First-principles data

| Compound | Space group | Functional | Remark | Result |
|---|---|---|---|---|
| TaNb2AuC2S | R3m | r²SCAN | - | shear modulus 86 GPa; Young's modulus 224 GPa |
| CuBe2AlS4(110) surface | Pmn21 | r²SCAN | - | ionization potential 5.81 eV |
| Nd2Ni2In(001) surface | I41/amd | RPBE | - | adsorption energy of N by RPBE -0.68 eV |
| Li6Nb5WOF35 | P1 | optB86b-vdW | - | energy of formation -3.11 eV per atom |
| KTl7U2O10 | Pm | r²SCAN | - | net moment 0.00 μB per atom |
| LiAlNb2TeSe3Cl3 | R3 | optB86b-vdW | - | energy of formation -1.21 eV per atom |
| Ba2CeOsO6 | Fm-3m | r²SCAN | - | volume 15.1 Å³ per atom |
| aluminum arsenate | C2221 | HSE06 | - | calculated least direct gap 6.23 eV |
| K3WO5 | P4/nmm | r2SCAN+U | - | volume 20.4 Å³ per atom |
| ThNi3 | Cmcm | r2SCAN+rVV10 | - | energy of formation -0.24 eV per atom |
| TiW2N3 | R32 | r²SCAN | - | bulk modulus 376 GPa |
| CuB24N24 | P-31m | r2SCAN+D4 | the magnetic order is undecided | largest atomic moment 0.08 μB; magnetisation 0.03 T |